Computed values

[r²SCAN] rock-salt CdS (Fm3̄m), iron-on-cadmium substitution, 1/27 substitution: lattice constant a = 5.442 Å, mean distance from the doped site to its 6 nearest neighbours = 2.558 Å, change in volume per atom = -0.637 %
[r²SCAN] hexagonal AlHf₄C₃ (P6₃/mmc), neutral hydrogen interstitial, 48-site supercell: largest shift of a host atom = 0.272 Å
[r²SCAN+SOC] orthorhombic SnAu₃La₃Mg₂(010) surface (Amm2), thickness t = 19.6 Å: work function = 3.1 eV
[HISS] orthorhombic Cd₂KF₅ (Immm): theoretical band gap = 6.5 eV
[r²SCAN] hexagonal Ti (P6/mmm), substitutional zirconium (14-fold site), 1/36 substitution: lattice constant a = 4.583 Å, lattice constant c = 2.838 Å, mean distance from the doped site to its 14 nearest neighbours = 3.014 Å, change in volume per atom = 1.171 %
[r²SCAN] orthorhombic Zr₂TeSe (Pmc2₁): volume = 23 Å³ per atom
[GGA-PBEsol] hexagonal WCa₃N₃(0001) surface (P6₃/m), thickness t = 7.5 Å: mean distance to the nearest neighbour = 2.066 Å, distance between the film's outermost nuclei = 5.107 Å, shortest distance between two atoms = 1.855 Å
[PET-MAD-S 1.6 (machine-learned potential)] monoclinic Ti₈C₃N₂ (C2/m) (remark: without LO-TO splitting): top optical phonon = 708 cm⁻¹
[revPBE0] trigonal Al₃Sc₂YN₆ (P3̄m1): theoretical widest gap near the Fermi level = 1.772 eV, theoretical gap between filled and empty levels = 1.772 eV
[PET-MAD-S 1.6 (machine-learned potential)] Ge2Si (C2221), neutral Ge vacancy (site 1 of 3), 24-atom cell, Ge-rich: defect formation energy = 2.2 eV
[GGA-PBEsol] Ga₂Y₄N, (001) surface slab, slab thickness of about 15 Å, indexed in the ordered cell, Y atoms nearest the surface replaced with Dy: mean distance to the nearest neighbour = 2.537 Å, height between the outermost atoms = 12.14 Å, distance from a replaced site to the nearest atom of the rest of the film = 2.398 Å
[HSE] trigonal Zn₅Hg₃S₅Se₃ (P3m1): theoretical widest gap near the Fermi level = 0.767 eV, theoretical gap between filled and empty levels = 0.767 eV